compound & symmetry & system & functional & result & experiment \\
\hline
AlHAsO4(OH) & Cm & - & r²SCAN+rVV10 & net spin moment 0.00 μ_B/atom & - \\
monoclinic NaSbS2 & C2/c & - & DD-RSH-CAM with spin-orbit coupling & theoretical minimum direct energy gap less the fundamental gap with the dielectric-dependent range-separated hybrid DD-RSH-CAM 0.00 eV & - \\
manganese phosphide & P2₁3, no. 198 & without spin polarization & r2SCAN & E_f -0.32 eV per atom & MnP (Pnma): formation enthalpy = -27 kcal/mol (298 K) \\
Nb₂Fe₃Ga & P6₃/mmc, no. 194 & - & r2SCAN & E_f -0.19 eV per atom & - \\